Simulation summary

formula	space group	case	method	remark	surface energy referenced to the bulk and molecular H₂ [J m-2]
SnGe2	Imma	(110) surface, 4.0 Å film, hydrogen-capped	PET-OMat-S (machine-learned potential)	-	0.300
GeSi₅ (0 1 0) surface	P2/c, monoclinic	10.9 Å film, hydrogen-capped	DFT (r2SCAN)	doubtful: the cell's symmetry or starting geometry may have kept it from a lower structure	0.576
Sn₃Ge₂Si (1 0 0) surface	I-4m2, tetragonal	6.5 Å film, hydrogen-capped	hybrid DFT (HSE06)	doubtful: it includes the strain energy of another functional's geometry	0.344
SiSn (10-10) surface	P-3m1, trigonal	7.3 Å film, hydrogen-capped	SevenNet-l3i5 (machine-learned potential)	-	0.459
SnGe₃ (11-20) surface	R3m, rhombohedral	4.2 Å film, hydrogen-capped	PET-MAD-S 1.6 (machine-learned potential)	-	0.425
Sn₂GeSi (0 1 0) surface	Pm, monoclinic	6.4 Å film, hydrogen-capped	PET-OMAD-S (machine-learned potential)	-	0.311
Sn₂SiGe₃ (1 0 0) surface	I-4m2, tetragonal	8.4 Å film, hydrogen-capped	DFT (r2SCAN)	-	0.320
Ge₂Si (1 0 0) surface	Cmc2₁, orthorhombic	11.8 Å film, hydrogen-capped	DFT (r2SCAN)	-	0.253
Ge₅Si (10-10) surface	P-62m, hexagonal	11.9 Å film, hydrogen-capped	TM	doubtful: it includes the strain energy of another functional's geometry	0.344
Ge₂Si₃ (0 0 1) surface	C2/c, monoclinic	9.3 Å film, hydrogen-capped	TM	doubtful: it includes the strain energy of another functional's geometry	0.286
Ge (1 0 0) surface	P4₃2₁2, tetragonal	5.9 Å film, hydrogen-capped	optB88-vdW	doubtful: it includes the strain energy of another functional's geometry	0.415
Si (0 1 0) surface	P2₁/m, monoclinic	9.6 Å film, hydrogen-capped	PET-MAD-S 1.6 (machine-learned potential)	-	0.183
SiGe	Pnnm	(001) surface, 7.9 Å film, hydrogen-capped	PET-OMat-S (machine-learned potential)	-	0.164
Si₃Ge₂Sn (0 1 0) surface	Cm, monoclinic	8.0 Å film, hydrogen-capped	DFT (r2SCAN)	-	0.217
SnGe₅ (1 0 0) surface	Cmc2₁, orthorhombic	12.3 Å film, hydrogen-capped	DFT (LDA)	doubtful: it includes the strain energy of another functional's geometry	0.332
Sn₂GeSi₂ (1 0 0) surface	C2/m, monoclinic	10.4 Å film, hydrogen-capped	MACE-MPA-0 (machine-learned potential)	-	0.199
Si₂GeSn (0 1 0) surface	Fmm2, orthorhombic	19.4 Å film, hydrogen-capped	PET-OMAD-S (machine-learned potential)	-	0.248
Ge₃Si (1 1 0) surface	P2₁/m, monoclinic	10.1 Å film, hydrogen-capped	DFT (LDA)	doubtful: it includes the strain energy of another functional's geometry	0.291
SnGe₄C (1 0 0) surface	I-4m2, tetragonal	5.7 Å film, hydrogen-capped	PBEsol+D3(BJ)	doubtful: it includes the strain energy of another functional's geometry	0.123
Sn₃GeSi₂ (0 1 0) surface	Cm, monoclinic	8.5 Å film, hydrogen-capped	PET-OMat-S (machine-learned potential)	-	0.195
Sn₂Si₅ (0 0 1) surface	C2/m, monoclinic	9.2 Å film, hydrogen-capped	DFT-PBEsol	-	0.387